Simulation summary

With RPBE on rescaled r2SCAN geometries, we obtain for the V_Al–Ar complex in AlTi2C (P63/mmc, #194) (remark: not checked against measurements) a log10 of the vacancy concentration per host atom required to trap 50% of the Ar at 100 °C of -49.5, a log10 of the vacancy concentration per host atom required to trap 50% of the Ar at 400 °C of -28.0 and a log10 of the vacancy concentration per host atom required to trap 50% of the Ar at 800 °C of -18.1.
With PBEsol on rescaled r2SCAN geometries, we obtain for one argon atom captured by a single vacancy in Al (Fm-3m, #225) (remark: not checked against measurements; the small cell strains the interstitial, raising its energy) a log10 of the vacancy concentration per host atom required to trap 50% of the Ar at 100 °C of -44.4, a log10 of the vacancy concentration per host atom required to trap 50% of the Ar at 400 °C of -24.2 and a log10 of the vacancy concentration per host atom required to trap 50% of the Ar at 800 °C of -14.8.